crystal, symmetry, case, method, result
HgSb2SeSCl2, Cm, -1% biaxial strain in the (100) plane, hybrid DFT (HSE06), calculated minimum direct band gap 1.894 eV
BaZrP2, P4/nmm, -, PET-OMat-S (machine-learned potential), elastic stiffness coefficient c11 39.80 GPa; elastic stiffness coefficient c12 103.5 GPa; elastic stiffness coefficient c13 26.35 GPa; elastic stiffness coefficient c33 75.78 GPa; elastic stiffness coefficient c44 14.94 GPa